Computed values

We ran r2SCAN+rVV10 on F-43m ZnS(100) on P-4m2 AlInAs2(001) [zincblende (100)] and found that its work of separation per unit area is 0.661 J m-2, its shortest nearest-neighbor distance across the interface is 2.43 angstrom and its potential step due to the interface dipole is 0.318 eV. We ran r2SCAN+rVV10 on a Fm-3m SrTe (100)/Pm-3m CsPbF3 (100) junction and found that its work of separation per unit area is 0.637 J m-2, its shortest nearest-neighbor distance across the interface is 2.52 angstrom and its potential step due to the interface dipole is 2.54 eV. When the Cmce LaOS (111)/P-1 In4Sn3O12 (001) heterojunction is calculated with r2SCAN+rVV10 with HSE06 band edges, the valence-band offset (LaOS minus In4Sn3O12) is 2.61 eV and the conduction-band offset (LaOS minus In4Sn3O12) is 2.34 eV. When an Al contact to Si (110) is calculated with DFT (r2SCAN), the interface energy per unit area is 1.05 J m-2.